Relaxed structures from a DFT study of interstitial O at the Si core of the basal 30° Shockley partial in SiC (P63mc)

They can include metastable forms and reference structures, such as a clean host or a free molecule. Learned potentials proposed many of the starting structures, and made any amorphous part.

The defect in the dipole's cell (C448OSi448, charge +2), relaxed in r2SCAN:
897
Lattice="19.1785 -20.1684 -0.681 18.2296 20.1684 0.7312 0 0 12.3107" pbc="T T T"
C 20.692 -0.313 0.035
Si 17.142 0.312 0.044
Si 20.805 -2.203 0.149
C 15.395 -0.33 0.096
Si 11.867 0.265 0.051
C 17.273 -17.956 0.176
Si 20.839 -17.331 0.186
C 20.888 -15.441 0.243
Si 19.1 -4.731 0.237
C 19.046 -2.835 0.17
C 24.428 -2.798 0.202
Si 15.489 -2.219 0.201
Si 26.2 -2.131 0.228
C 15.554 -15.433 0.278
Si 19.117 -14.806 0.253
C 19.141 -12.912 0.288
C 24.502 -12.926 0.312
Si 15.588 -12.283 0.325
Si 20.927 -12.289 0.289
C 15.593 -10.402 0.327
C 20.932 -10.397 0.303
Si 17.37 -9.77 0.304
Si 22.714 -9.764 0.325
C 17.362 -7.878 0.288
C 22.705 -7.861 0.321
Si 15.582 -7.259 0.303
Si 20.916 -7.247 0.289
C 15.562 -5.375 0.277
C 20.894 -5.355 0.251
Si 13.78 -4.755 0.317
Si 24.468 -4.701 0.287
C 13.741 -2.862 0.281
Si 10.249 -2.317 0.34
C 13.806 -12.9 0.367
C 10.258 -10.387 0.434
C 26.288 -10.403 0.384
Si 12.038 -9.769 0.38
Si 28.071 -9.773 0.448
C 12.033 -7.891 0.361
Si 10.253 -7.282 0.422
Si 26.284 -7.219 0.392
C 10.249 -5.413 0.425
C 26.279 -5.298 0.363
C 28.067 -7.856 0.471
Si 8.479 -4.783 0.498
Si 29.902 -4.72 0.533
C 8.486 -2.906 0.536
C 31.677 -5.356 0.582
C 29.949 -2.817 0.586
Si 5 -2.22 0.647
Si 8.667 0.248 0.592
C 3.22 -2.844 0.659
Si 31.757 -2.199 0.662
C 5.074 -0.327 0.745
C 31.842 -0.292 0.777
Si 3.328 0.313 0.77
Si 35.432 0.323 0.817
Si 30.111 0.387 0.867
C 3.426 2.203 0.867
Si 7.051 2.788 0.935
Si 33.751 2.851 0.945
C 8.847 2.115 0.989
C 30.188 2.266 1.008
C 7.09 4.686 0.994
Si 5.304 5.338 0.961
Si 7.112 7.858 1.039
Si 10.697 5.295 1.122
Si 32.025 5.384 1.068
C 10.69 7.211 1.123
Si 28.48 3.021 1.175
C 28.489 4.856 1.185
C 26.706 7.31 1.245
Si 12.472 7.85 1.205
Si 28.487 7.916 1.183
C 12.465 9.753 1.213
Si 24.925 10.405 1.235
C 24.929 12.283 1.228
Si 12.476 12.914 1.24
C 12.497 4.684 1.261
C 23.174 4.761 1.342
Si 16.073 5.35 1.334
Si 26.703 5.445 1.261
C 16.052 7.246 1.286
C 21.38 7.269 1.319
Si 17.825 7.878 1.309
Si 23.147 7.908 1.296
C 17.818 9.766 1.294
C 23.148 9.782 1.274
Si 14.25 10.386 1.26
Si 19.596 10.401 1.296
C 14.255 12.289 1.276
C 19.604 12.294 1.3
Si 17.829 12.914 1.305
Si 23.158 12.912 1.272
C 17.854 14.805 1.332
C 23.174 14.793 1.3
Si 16.086 15.435 1.327
Si 21.411 15.432 1.333
C 14.34 2.19 1.43
C 19.703 2.217 1.449
C 24.981 2.268 1.358
Si 12.522 2.786 1.358
Si 17.911 2.839 1.441
Si 23.2 2.88 1.402
C 17.863 4.727 1.369
Si 21.393 5.381 1.358
C 16.134 17.333 1.381
Si 17.928 17.963 1.404
Si 25.004 0.37 1.517
C 18.006 19.859 1.481
C 18.056 -0.322 1.592
C 23.306 -0.3 1.577
Si 14.45 0.299 1.609
Si 19.797 0.322 1.56
C 19.932 -17.958 1.71
Si 18.173 -17.326 1.726
C 16.392 -2.846 1.741
C 21.724 -2.825 1.71
Si 18.145 -2.211 1.698
Si 23.487 -2.189 1.71
C 12.662 -0.351 1.7
C 18.216 -15.438 1.786
Si 16.452 -14.801 1.818
Si 21.795 -14.814 1.792
C 21.819 -12.915 1.826
Si 18.254 -12.287 1.833
Si 23.607 -12.294 1.849
C 18.26 -10.4 1.841
Si 20.039 -9.767 1.84
C 20.03 -7.871 1.829
Si 18.246 -7.253 1.821
C 18.224 -5.364 1.788
C 23.58 -5.334 1.827
Si 16.439 -4.739 1.799
Si 21.776 -4.722 1.784
C 27.203 -2.714 1.829
Si 12.827 -2.233 1.813
C 16.471 -12.912 1.853
Si 12.927 -12.267 1.919
C 12.928 -10.395 1.91
C 23.61 -10.395 1.869
Si 14.704 -9.767 1.869
Si 25.393 -9.764 1.913
C 14.695 -7.879 1.851
C 25.387 -7.848 1.92
Si 12.913 -7.263 1.888
Si 23.595 -7.234 1.865
C 12.894 -5.379 1.872
Si 11.113 -4.756 1.947
Si 27.189 -4.663 1.905
Si 9.364 -9.77 1.982
C 9.362 -7.898 1.967
Si 7.589 -7.273 2.026
Si 28.965 -7.234 2.027
C 7.598 -5.4 2.047
C 28.974 -5.321 2.04
C 11.066 -2.832 1.954
Si 5.839 -4.748 2.105
Si 32.586 -4.728 2.143
Si 7.666 -2.258 2.117
Si 29.049 -2.17 2.115
C 5.876 -2.855 2.161
C 32.634 -2.824 2.199
Si 2.351 -2.208 2.208
Si 34.438 -2.204 2.244
C 7.827 -0.367 2.195
C 2.42 -0.313 2.285
C 34.514 -0.306 2.334
Si 0.671 0.32 2.304
Si 6.027 0.288 2.274
C 29.27 -0.289 2.405
Si 32.764 0.334 2.358
Si 27.635 0.549 2.384
C 6.126 2.175 2.441
Si 4.346 2.821 2.424
C 32.844 2.221 2.473
C 4.395 4.714 2.483
Si 9.78 2.727 2.62
Si 31.105 2.877 2.551
C 9.791 4.646 2.625
C 31.125 4.756 2.613
Si 8.001 5.308 2.557
C 8.008 7.222 2.583
C 27.619 2.371 2.728
Si 29.377 5.439 2.709
C 29.378 7.305 2.717
Si 9.792 7.846 2.651
C 9.787 9.755 2.677
Si 11.57 10.388 2.742
C 25.826 4.8 2.818
Si 13.393 5.328 2.802
C 13.375 7.231 2.761
C 24.042 7.287 2.832
Si 15.153 7.865 2.813
Si 25.814 7.914 2.79
C 15.144 9.759 2.806
C 20.485 9.773 2.835
C 25.815 9.781 2.768
Si 16.925 10.394 2.829
Si 22.26 10.407 2.816
C 11.57 12.299 2.765
C 16.932 12.292 2.839
C 22.268 12.293 2.814
Si 15.155 12.912 2.824
Si 20.496 12.917 2.839
C 11.606 2.136 2.9
Si 25.844 2.938 2.854
C 15.19 4.714 2.873
C 20.524 4.738 2.909
Si 18.739 5.364 2.901
Si 24.046 5.408 2.862
C 18.72 7.257 2.856
Si 20.489 7.889 2.855
C 15.179 14.808 2.85
C 20.517 14.803 2.866
Si 18.752 15.436 2.88
C 18.796 17.33 2.934
C 17.036 2.206 2.989
C 22.351 2.233 2.962
Si 15.235 2.824 2.958
Si 20.565 2.852 2.975
C 15.402 -0.334 3.141
C 20.696 -0.312 3.127
C 26.061 -0.242 3.056
Si 17.145 0.311 3.103
Si 22.43 0.341 3.092
Si 20.81 -2.201 3.231
C 17.27 -17.957 3.253
Si 20.841 -17.331 3.261
C 20.889 -15.441 3.32
Si 19.118 -14.806 3.33
C 20.895 -5.353 3.331
Si 19.101 -4.73 3.317
C 13.742 -2.867 3.338
C 19.049 -2.834 3.252
C 24.447 -2.787 3.277
Si 15.489 -2.222 3.267
Si 26.23 -2.134 3.302
Si 11.791 0.255 3.3
C 15.553 -15.434 3.355
C 13.806 -12.902 3.445
C 19.142 -12.912 3.365
C 24.5 -12.923 3.39
Si 15.588 -12.284 3.401
Si 20.928 -12.289 3.367
C 15.592 -10.403 3.402
C 20.932 -10.397 3.381
Si 17.37 -9.77 3.381
Si 22.714 -9.764 3.402
C 12.033 -7.892 3.438
C 17.362 -7.879 3.365
C 22.706 -7.861 3.399
Si 15.582 -7.26 3.381
Si 20.916 -7.246 3.367
C 15.562 -5.376 3.352
C 26.282 -5.299 3.437
Si 13.781 -4.757 3.389
Si 24.475 -4.696 3.363
C 10.256 -10.389 3.514
C 26.288 -10.404 3.461
Si 12.037 -9.771 3.457
Si 28.071 -9.774 3.525
C 28.067 -7.857 3.548
Si 10.253 -7.284 3.49
Si 26.284 -7.219 3.468
C 10.248 -5.415 3.496
Si 8.476 -4.789 3.587
Si 29.897 -4.713 3.608
C 8.474 -2.916 3.647
Si 10.229 -2.316 3.6
C 31.673 -5.351 3.659
C 3.222 -2.844 3.73
C 29.937 -2.808 3.661
Si 5.002 -2.22 3.716
Si 31.757 -2.197 3.745
C 5.084 -0.326 3.787
Si 3.333 0.313 3.826
Si 8.594 0.263 3.841
C 31.874 -0.298 3.891
Si 35.423 0.323 3.892
Si 30.15 0.36 3.935
C 3.429 2.203 3.941
Si 7.037 2.803 4.02
Si 33.747 2.85 4.021
Si 5.301 5.343 4.039
C 8.812 2.139 4.085
C 30.218 2.241 4.096
C 7.082 4.696 4.073
Si 32.024 5.382 4.146
Si 7.111 7.858 4.117
C 10.218 -0.506 4.163
Si 28.504 2.947 4.23
Si 10.699 5.295 4.196
C 10.69 7.211 4.199
C 12.502 4.688 4.332
C 28.485 4.803 4.261
Si 26.709 5.424 4.337
C 26.709 7.296 4.323
Si 12.472 7.85 4.283
Si 28.486 7.912 4.265
C 12.465 9.753 4.291
Si 14.249 10.387 4.337
Si 24.925 10.405 4.313
C 24.929 12.283 4.305
Si 12.474 12.917 4.317
Si 23.159 12.912 4.348
C 25 2.271 4.425
Si 12.535 2.796 4.429
C 17.862 4.726 4.447
C 23.181 4.758 4.418
Si 16.072 5.349 4.412
Si 21.398 5.379 4.434
C 16.051 7.245 4.364
C 21.383 7.267 4.396
Si 17.825 7.877 4.387
Si 23.151 7.902 4.373
C 17.817 9.766 4.372
C 23.149 9.778 4.351
Si 19.595 10.401 4.374
C 14.254 12.29 4.353
C 19.604 12.294 4.378
Si 17.829 12.915 4.383
C 17.853 14.805 4.41
C 23.175 14.794 4.373
Si 16.085 15.436 4.404
Si 21.412 15.433 4.408
Si 25.109 0.395 4.548
C 14.355 2.191 4.502
C 19.7 2.216 4.527
Si 17.908 2.837 4.519
Si 23.212 2.877 4.475
C 16.133 17.334 4.458
Si 17.927 17.963 4.481
C 23.387 -0.29 4.641
Si 19.789 0.322 4.64
C 18 19.859 4.558
C 18.039 -0.32 4.672
Si 14.534 0.298 4.671
C 19.936 -17.959 4.785
Si 18.176 -17.326 4.801
C 16.382 -2.842 4.819
C 21.74 -2.817 4.786
Si 18.139 -2.209 4.776
Si 23.509 -2.183 4.785
C 12.846 -0.367 4.756
C 18.218 -15.438 4.862
Si 16.453 -14.8 4.894
Si 21.792 -14.81 4.87
C 16.472 -12.91 4.931
C 21.818 -12.913 4.904
Si 18.255 -12.287 4.91
Si 23.607 -12.295 4.927
C 18.259 -10.4 4.918
C 23.61 -10.395 4.947
Si 14.707 -9.776 4.947
Si 20.039 -9.767 4.918
C 14.705 -7.894 4.928
C 20.029 -7.87 4.907
Si 18.245 -7.252 4.899
Si 23.597 -7.233 4.941
C 12.927 -5.419 4.949
C 18.221 -5.363 4.866
C 23.585 -5.331 4.903
Si 16.434 -4.737 4.878
Si 21.782 -4.718 4.861
C 27.197 -2.733 4.911
Si 12.872 -2.26 4.886
Si 12.924 -12.273 4.996
C 12.927 -10.399 4.988
Si 25.393 -9.764 4.991
C 9.365 -7.89 5.045
C 25.388 -7.847 4.998
Si 12.93 -7.284 4.965
Si 11.153 -4.836 5.022
Si 27.187 -4.674 4.984
C 11.167 -3.008 5.023
Si 9.365 -9.767 5.06
Si 7.588 -7.275 5.105
Si 28.966 -7.235 5.104
C 7.59 -5.404 5.127
C 28.974 -5.322 5.116
Si 5.829 -4.754 5.183
Si 32.586 -4.73 5.22
C 5.844 -2.869 5.24
Si 7.603 -2.25 5.199
Si 29.026 -2.186 5.184
C 32.635 -2.829 5.278
Si 2.359 -2.208 5.284
Si 34.44 -2.205 5.322
C 7.615 -0.357 5.295
C 2.441 -0.313 5.359
C 29.172 -0.278 5.423
C 34.526 -0.307 5.419
Si 0.683 0.319 5.376
Si 5.93 0.304 5.365
Si 32.78 0.332 5.438
C 6.101 2.189 5.521
Si 4.336 2.833 5.504
C 32.853 2.219 5.557
Si 31.113 2.873 5.629
C 4.389 4.722 5.561
Si 8.003 5.309 5.634
Si 9.799 2.74 5.687
C 9.796 4.653 5.702
C 31.127 4.75 5.692
C 8.008 7.222 5.661
Si 9.793 7.845 5.729
Si 27.615 0.537 5.774
C 27.601 2.33 5.801
Si 29.372 5.412 5.784
C 13.373 7.229 5.839
C 29.374 7.285 5.793
C 9.787 9.754 5.754
C 25.816 9.779 5.844
Si 11.57 10.387 5.819
C 11.57 12.299 5.842
C 10.243 -0.515 5.902
Si 25.826 2.934 5.939
C 25.827 4.791 5.898
Si 13.391 5.325 5.883
Si 24.047 5.405 5.941
C 18.721 7.256 5.933
C 24.044 7.284 5.91
Si 15.152 7.864 5.89
Si 20.491 7.888 5.932
Si 25.816 7.909 5.867
C 15.143 9.759 5.883
C 20.486 9.772 5.912
Si 16.925 10.393 5.907
Si 22.261 10.406 5.893
C 16.932 12.291 5.917
C 22.269 12.293 5.891
Si 15.155 12.911 5.901
Si 20.497 12.917 5.916
C 15.18 14.806 5.927
C 20.52 14.803 5.944
C 11.637 2.154 5.96
C 22.36 2.232 6.034
Si 15.231 2.823 6.039
Si 20.57 2.851 6.049
C 15.188 4.713 5.954
C 20.527 4.737 5.985
Si 18.741 5.363 5.977
Si 18.754 15.436 5.957
C 18.801 17.331 6.009
C 17.032 2.207 6.07
C 20.714 -0.309 6.189
C 26.059 -0.264 6.171
Si 11.867 0.265 6.207
Si 17.138 0.312 6.2
Si 22.458 0.341 6.155
C 17.277 -17.956 6.329
Si 20.84 -17.331 6.34
C 19.053 -2.832 6.325
Si 20.815 -2.199 6.304
C 15.392 -0.33 6.252
C 15.556 -15.432 6.432
C 20.888 -15.441 6.398
Si 19.118 -14.806 6.408
C 19.142 -12.912 6.443
Si 20.927 -12.289 6.445
C 17.361 -7.879 6.444
Si 20.917 -7.245 6.444
C 15.561 -5.376 6.433
C 20.897 -5.351 6.406
Si 19.103 -4.729 6.392
Si 24.475 -4.7 6.443
C 13.741 -2.863 6.436
C 24.449 -2.791 6.361
Si 15.488 -2.219 6.356
Si 26.234 -2.164 6.394
C 13.807 -12.904 6.522
C 24.501 -12.926 6.467
Si 15.589 -12.284 6.48
C 15.592 -10.403 6.482
C 20.932 -10.397 6.459
C 26.287 -10.404 6.539
Si 12.036 -9.772 6.535
Si 17.37 -9.77 6.459
Si 22.714 -9.764 6.48
C 12.032 -7.893 6.516
C 22.706 -7.86 6.476
Si 15.581 -7.26 6.458
Si 26.285 -7.221 6.547
C 26.282 -5.302 6.518
Si 13.78 -4.755 6.472
Si 10.249 -2.317 6.495
C 10.256 -10.393 6.589
Si 28.071 -9.775 6.603
C 28.067 -7.859 6.625
Si 10.253 -7.283 6.577
C 10.249 -5.413 6.58
C 31.672 -5.352 6.736
Si 8.479 -4.783 6.653
Si 29.895 -4.711 6.682
C 8.486 -2.906 6.691
C 29.932 -2.798 6.731
Si 8.667 0.248 6.747
C 3.22 -2.844 6.814
Si 5 -2.22 6.802
Si 31.755 -2.201 6.816
C 5.074 -0.327 6.9
Si 3.328 0.313 6.924
C 31.854 -0.298 6.953
Si 35.444 0.323 6.962
Si 30.127 0.371 7.026
C 3.426 2.203 7.022
C 8.847 2.115 7.144
Si 7.051 2.787 7.091
Si 33.755 2.853 7.097
C 7.09 4.686 7.149
Si 5.304 5.338 7.116
C 30.209 2.243 7.173
Si 32.026 5.381 7.222
Si 7.112 7.858 7.194
Si 28.488 2.922 7.345
C 28.476 4.782 7.34
Si 10.697 5.295 7.277
C 10.69 7.211 7.278
Si 28.486 7.908 7.338
C 12.496 4.684 7.416
Si 26.705 5.419 7.419
C 16.052 7.246 7.441
C 26.709 7.291 7.401
Si 12.472 7.85 7.361
C 12.465 9.753 7.368
C 17.818 9.766 7.449
C 23.149 9.777 7.427
Si 14.249 10.387 7.415
Si 24.925 10.403 7.39
C 14.254 12.29 7.431
C 24.929 12.281 7.383
Si 12.474 12.916 7.394
Si 23.159 12.911 7.427
C 24.997 2.265 7.507
Si 12.522 2.786 7.513
C 17.863 4.727 7.523
C 23.181 4.756 7.496
Si 16.073 5.35 7.488
Si 21.397 5.379 7.512
C 21.383 7.267 7.474
Si 17.826 7.877 7.464
Si 23.151 7.901 7.45
Si 19.596 10.401 7.45
C 19.604 12.293 7.454
Si 17.83 12.914 7.46
C 17.855 14.804 7.486
C 23.175 14.793 7.455
Si 16.087 15.434 7.48
Si 21.412 15.432 7.488
C 16.139 17.331 7.532
C 14.339 2.19 7.585
C 19.703 2.217 7.6
Si 17.911 2.839 7.594
Si 23.211 2.876 7.554
Si 17.932 17.963 7.556
C 18.014 19.859 7.631
C 18.056 -0.321 7.742
C 23.37 -0.29 7.712
Si 19.797 0.322 7.707
Si 25.095 0.385 7.663
Si 14.448 0.299 7.764
C 19.934 -17.959 7.864
Si 18.176 -17.326 7.88
C 18.218 -15.438 7.941
Si 21.795 -14.814 7.947
C 18.225 -5.364 7.942
Si 21.78 -4.719 7.939
C 16.392 -2.846 7.894
C 21.735 -2.818 7.864
Si 18.146 -2.21 7.851
Si 23.502 -2.182 7.864
C 12.661 -0.352 7.855
Si 16.454 -14.8 7.972
C 16.472 -12.911 8.008
C 21.819 -12.915 7.981
Si 18.255 -12.287 7.988
Si 23.607 -12.295 8.004
C 18.26 -10.401 7.996
C 23.61 -10.395 8.024
Si 14.703 -9.77 8.024
Si 20.039 -9.767 7.995
C 14.694 -7.881 8.006
C 20.03 -7.871 7.983
Si 12.913 -7.264 8.043
Si 18.247 -7.252 7.976
Si 23.596 -7.234 8.019
C 12.893 -5.379 8.027
C 23.583 -5.333 7.981
Si 16.439 -4.739 7.954
C 27.2 -2.733 7.997
Si 12.826 -2.234 7.968
Si 12.925 -12.273 8.072
C 12.926 -10.399 8.065
Si 9.363 -9.771 8.136
Si 25.393 -9.764 8.069
C 9.362 -7.898 8.122
C 25.388 -7.848 8.077
Si 11.113 -4.757 8.102
Si 27.189 -4.675 8.066
C 11.066 -2.832 8.109
Si 7.589 -7.273 8.181
Si 28.966 -7.238 8.18
C 7.598 -5.4 8.202
C 28.975 -5.327 8.19
Si 5.839 -4.748 8.26
Si 32.59 -4.735 8.294
C 5.876 -2.855 8.316
C 32.644 -2.834 8.345
Si 7.666 -2.258 8.272
Si 29.036 -2.182 8.268
Si 2.352 -2.208 8.363
Si 34.448 -2.207 8.394
C 7.827 -0.367 8.35
C 2.422 -0.313 8.44
Si 6.027 0.288 8.429
C 29.194 -0.273 8.523
C 34.549 -0.309 8.479
Si 0.675 0.32 8.457
Si 32.815 0.334 8.49
C 6.126 2.175 8.597
C 32.856 2.22 8.629
Si 4.346 2.82 8.579
C 4.395 4.714 8.638
Si 31.114 2.876 8.708
Si 8.001 5.308 8.713
C 8.008 7.222 8.738
Si 9.78 2.726 8.775
C 9.791 4.645 8.78
C 31.128 4.752 8.768
Si 9.792 7.846 8.807
C 9.787 9.754 8.832
C 27.599 2.311 8.914
Si 29.371 5.416 8.858
C 13.375 7.23 8.916
C 29.375 7.288 8.864
Si 25.815 7.909 8.944
C 25.815 9.778 8.921
Si 11.57 10.386 8.897
C 11.57 12.297 8.92
Si 25.831 2.924 9.023
C 15.19 4.714 9.028
C 25.825 4.788 8.979
Si 13.393 5.328 8.957
Si 24.046 5.404 9.02
C 18.719 7.257 9.011
C 24.042 7.284 8.989
Si 15.153 7.865 8.967
Si 20.489 7.889 9.008
C 15.144 9.758 8.96
C 20.485 9.773 8.989
Si 16.926 10.393 8.984
Si 22.26 10.407 8.969
C 16.934 12.29 8.994
C 22.268 12.293 8.968
Si 15.156 12.91 8.979
Si 20.496 12.916 8.994
C 15.183 14.804 9.004
C 20.518 14.802 9.021
Si 18.752 15.435 9.035
C 11.606 2.136 9.055
C 17.036 2.206 9.142
C 22.35 2.232 9.109
Si 15.235 2.824 9.113
Si 20.565 2.852 9.125
C 20.523 4.738 9.062
Si 18.739 5.364 9.054
C 18.797 17.33 9.088
C 26.001 -0.258 9.222
Si 22.429 0.338 9.221
Si 27.66 0.496 9.182
C 15.402 -0.334 9.295
C 20.693 -0.312 9.261
Si 17.145 0.311 9.255
C 17.274 -17.957 9.408
Si 20.841 -17.332 9.417
C 19.048 -2.834 9.404
C 24.439 -2.794 9.439
Si 15.489 -2.222 9.42
Si 20.808 -2.201 9.381
C 15.555 -15.433 9.51
C 20.889 -15.441 9.475
Si 19.118 -14.807 9.486
C 19.142 -12.912 9.521
C 24.499 -12.923 9.545
Si 20.927 -12.289 9.522
C 20.932 -10.397 9.536
Si 17.37 -9.77 9.536
C 17.362 -7.879 9.519
Si 15.582 -7.26 9.535
Si 20.916 -7.246 9.521
C 15.562 -5.376 9.507
C 20.895 -5.353 9.483
Si 13.781 -4.757 9.544
Si 19.101 -4.73 9.471
Si 24.472 -4.7 9.521
C 13.742 -2.867 9.493
Si 26.217 -2.147 9.469
Si 11.791 0.255 9.455
C 13.807 -12.902 9.599
Si 15.589 -12.284 9.556
C 15.593 -10.402 9.557
C 26.288 -10.404 9.617
Si 12.037 -9.771 9.611
Si 22.714 -9.765 9.557
C 12.033 -7.892 9.593
C 22.705 -7.861 9.554
Si 10.253 -7.284 9.645
Si 26.284 -7.22 9.626
C 26.281 -5.3 9.598
C 10.257 -10.389 9.666
Si 28.071 -9.774 9.681
C 28.067 -7.857 9.704
C 10.248 -5.415 9.651
Si 8.476 -4.789 9.742
C 31.68 -5.359 9.813
Si 29.904 -4.728 9.751
C 8.474 -2.916 9.802
C 29.956 -2.831 9.793
Si 10.229 -2.316 9.756
C 3.221 -2.843 9.886
Si 5.002 -2.22 9.871
Si 31.779 -2.216 9.886
C 5.084 -0.326 9.943
C 31.958 -0.316 10.004
Si 3.333 0.313 9.982
Si 8.594 0.263 9.997
Si 35.435 0.322 10.047
Si 30.29 0.359 10.035
C 3.429 2.203 10.097
C 8.812 2.139 10.241
Si 7.037 2.803 10.176
Si 33.754 2.851 10.177
C 7.082 4.696 10.228
Si 5.301 5.343 10.194
C 10.218 -0.506 10.318
C 30.213 2.234 10.253
Si 32.026 5.383 10.301
Si 7.111 7.858 10.272
Si 28.48 2.955 10.421
C 28.486 4.808 10.416
Si 10.699 5.295 10.352
C 10.69 7.211 10.354
Si 12.473 7.849 10.438
Si 28.486 7.913 10.413
C 12.465 9.752 10.446
C 12.503 4.688 10.487
Si 26.705 5.43 10.494
C 16.051 7.245 10.519
C 26.709 7.299 10.477
Si 17.825 7.877 10.542
Si 23.147 7.907 10.526
C 17.818 9.766 10.527
C 23.148 9.781 10.504
Si 14.25 10.385 10.492
Si 19.596 10.401 10.528
Si 24.925 10.405 10.466
C 14.256 12.288 10.509
C 19.604 12.294 10.533
C 24.929 12.284 10.459
Si 12.478 12.911 10.472
Si 17.83 12.914 10.538
Si 23.159 12.912 10.503
C 23.175 14.794 10.528
C 24.976 2.268 10.586
Si 12.535 2.796 10.585
Si 23.198 2.879 10.63
C 17.862 4.726 10.601
C 23.173 4.761 10.574
Si 16.072 5.349 10.567
Si 21.392 5.381 10.588
C 21.38 7.269 10.551
C 17.854 14.805 10.565
Si 16.086 15.434 10.559
Si 21.412 15.433 10.564
C 16.135 17.333 10.613
Si 17.929 17.963 10.636
Si 25.02 0.373 10.718
C 14.357 2.191 10.657
C 19.7 2.216 10.68
Si 17.908 2.837 10.673
C 18.007 19.859 10.715
C 18.038 -0.321 10.823
C 23.312 -0.297 10.773
Si 14.535 0.298 10.826
Si 19.787 0.321 10.786
C 19.936 -17.96 10.942
C 21.724 -2.824 10.94
Si 18.138 -2.21 10.929
Si 23.486 -2.185 10.938
C 12.847 -0.367 10.912
O 28.034 0.152 10.896
Si 18.176 -17.327 10.959
C 18.217 -15.439 11.018
Si 21.792 -14.81 11.026
C 18.221 -5.364 11.02
Si 16.434 -4.737 11.032
Si 21.776 -4.722 11.017
C 16.381 -2.843 10.973
Si 12.872 -2.26 11.041
Si 16.453 -14.801 11.051
C 16.471 -12.911 11.086
C 21.817 -12.913 11.059
Si 12.927 -12.266 11.15
Si 18.254 -12.287 11.066
Si 23.607 -12.295 11.083
C 12.929 -10.394 11.143
C 18.259 -10.4 11.074
C 23.61 -10.396 11.103
Si 14.709 -9.773 11.102
Si 20.039 -9.768 11.072
Si 25.393 -9.764 11.147
C 14.706 -7.892 11.084
C 20.029 -7.871 11.061
Si 12.93 -7.284 11.12
Si 18.245 -7.252 11.054
Si 23.595 -7.235 11.097
C 12.928 -5.418 11.104
C 23.58 -5.336 11.058
Si 27.186 -4.668 11.145
C 27.204 -2.716 11.076
Si 9.365 -9.766 11.214
C 9.365 -7.889 11.2
C 25.388 -7.848 11.154
Si 11.153 -4.836 11.177
C 11.167 -3.008 11.179
Si 7.588 -7.274 11.26
Si 28.966 -7.234 11.259
C 7.59 -5.404 11.282
C 28.977 -5.319 11.27
Si 5.829 -4.754 11.338
Si 29.072 -2.25 11.332
Si 32.588 -4.734 11.376
C 5.844 -2.869 11.396
C 32.639 -2.831 11.433
Si 2.358 -2.208 11.441
Si 7.603 -2.25 11.354
Si 34.443 -2.206 11.478
C 7.615 -0.357 11.45
C 29.342 -0.361 11.474
C 2.44 -0.313 11.517
Si 0.681 0.318 11.536
Si 5.93 0.304 11.521
C 34.535 -0.308 11.574
Si 32.797 0.334 11.594
C 6.101 2.189 11.677
C 32.854 2.221 11.709
Si 4.336 2.832 11.659
C 4.389 4.722 11.717
Si 9.799 2.74 11.843
Si 31.113 2.877 11.786
C 31.128 4.756 11.844
Si 8.003 5.309 11.79
C 8.008 7.222 11.816
C 9.797 4.653 11.857
Si 29.378 5.436 11.933
C 29.378 7.303 11.941
Si 9.793 7.845 11.884
C 9.787 9.754 11.91
C 27.553 2.466 11.993
Si 13.391 5.325 12.038
C 13.374 7.228 11.995
Si 15.153 7.864 12.046
Si 25.812 7.916 12.021
C 15.144 9.758 12.039
C 25.815 9.784 11.998
Si 11.57 10.387 11.975
Si 22.26 10.408 12.048
C 11.57 12.299 11.997
C 22.269 12.294 12.046
C 10.244 -0.515 12.057
C 11.637 2.154 12.115
Si 25.79 2.985 12.091
C 15.188 4.713 12.109
C 20.523 4.739 12.14
C 25.801 4.832 12.056
Si 18.739 5.364 12.132
Si 24.03 5.425 12.096
C 18.719 7.257 12.089
C 24.034 7.298 12.066
Si 20.489 7.89 12.087
C 20.485 9.773 12.067
Si 16.926 10.393 12.062
C 16.933 12.29 12.072
Si 15.156 12.91 12.057
Si 20.497 12.917 12.072
C 15.181 14.805 12.083
C 20.519 14.804 12.099
Si 18.753 15.436 12.113
C 17.034 2.206 12.225
C 22.35 2.232 12.192
Si 15.232 2.823 12.194
Si 20.564 2.852 12.205
C 18.8 17.331 12.167
C 25.828 -0.266 12.291
Si 22.425 0.338 12.305
Si 27.341 0.699 12.369
